| crystal | symmetry | theory | remark | result |
|---|---|---|---|---|
| BaYNO | No. 123 | BLYP | - | wavenumber of the lowest-lying optical phonon at the Brillouin zone centre (negative if imaginary) -294.1 cm^-1 |
| Mg2NBr | No. 166 | LDA | without LO-TO splitting | ω_max(Γ) 449 cm^-1 |
| manganese hafnium bromide (MnHfBr6) | No. 148 | HISS | - | V/N 29.2 A^3/atom |
| Cd3HgS3Se | Pm | HSE | - | calculated energy band gap 1.34 eV |